Computed values

Formula, System, Theory, Remark, Result
"bare tetragonal SrTiO3(001), TiO2-ended", "ordered monolayer of the thiol C8H18S (R-SH → RS* + H*, R = octyl, H* on a surface anion), surface density 4.95 molecules per nm², 3 in each cell", r²SCAN+rVV10 on rev-vdW-DF2 geometries, "this kind of calculation missed its lab check; such changes were mostly too negative; protons moved, so the layer isn't quite the equation's product", "work function change upon coating (vacuum level shift, no band bending) -0.15 eV"
(110) face of bare tungsten, "ordered monolayer of the thiol C8H18S (R-SH → RS* + ½ H2, R = octyl), surface density 3.54 molecules per nm², 1 in each cell", BEEF-vdW on rev-vdW-DF2 geometries, this kind of calculation missed its lab check; such changes were mostly too negative, ΔΦ -1.72 eV